Calculated properties

ordered ZnSe0.25Te0.75 (I-42m) / PBEsol / mean electron effective mass 0.09 electron masses
ordered In0.5Al0.5N (P-4m2), at the lattice parameters of GaAlN2 / revTPSS / hole mass (harmonic mean over directions) 0.440 m_e
CdSe (Fm-3m), +2.4% uniaxial strain along [111] / SCAN (remark: doubtful) / density of states within about 0.2 eV of the Fermi level 0.089 states/eV per atom
SnZn2SiO6 (R3), +3.38% shear, axes [0001] and [1-100] / GW (G₀W₀@PBEsol) / calculated smallest direct gap 3.489 eV
TiMoTe4 (P-6m2) / rev-vdW-DF2 / formation energy -0.42 eV per atom
ordered GeS0.5Se0.5 (R-3m) / PET-OMat-S (machine-learned potential) / volume 21.4 Å³ per atom
monoclinic silver carbonate, +2.4% shear, axes [100] and [010] / PBE+D3 (remark: doubtful) / hole mass (harmonic mean over directions) 1.145 m_e
HfZrO4 (P21/m), -1.6% biaxial strain in the (001) plane / PBEsol / longest distance from Zr to its first shell of neighbours 2.097 Å / strain normal to the (001) plane 1.291 %